* CH2CH2OH* on CH2CHCH2-precovered Ru(0001), 2.9 CH2CHCH2 nm⁻², lateral cell area: 1.02 nm²: rev-vdW-DF2 shortest adsorbate-to-substrate C–Ru bond distance 2.17 angstrom, shortest adsorbate-to-substrate O–Ru bond distance 2.28 angstrom, longest C–H bond in the adsorbed species 1.14 angstrom, intra-adsorbate C–C bond length 1.52 angstrom, r(C–O) within the adsorbate 1.45 angstrom, r(O–H) within the adsorbate 0.99 angstrom